[rev-vdW-DF2//r²SCAN+rVV10] SiO₂(101) surface in the α-cristobalite phase with a silanol number of 4.9 OH/nm² (single silanols), etch step (*O)Si(OH)3 + HF(g) → *OH + SiF(OH)3(g) (HF breaking the last Si-O back bond; once the site has reacted with 2 H2O), 1.63 nm² cell (remark: r2SCAN+rVV10 missed its lab check on barriers): E(TS) − E(adsorbed reactants) = 1.44 eV, relative TS energy (separated reactants = 0) = 0.73 eV, E(TS) − E(adsorbed products) = 1.56 eV
[ωB97M-V//r²SCAN+rVV10] otherwise H-covered Si(001)-2×1 under +3.0% in-plane strain, reaction Cl* + H* → HCl(g) (recombinative desorption) with one atom from each of two neighbouring top atoms that aren't dimerised (SiH-Cl and SiH-H), 2.51 nm² cell (remark: r2SCAN+rVV10 missed its lab check on barriers; a lower path may exist): activation energy barrier (E_a) = 2.43 eV, reverse activation barrier measured from the adsorbed final state = 1.48 eV